formula, space group, method, net moment [μB per atom]
Ge3Se4, Fd-3m, r2SCAN+rVV10, 0.00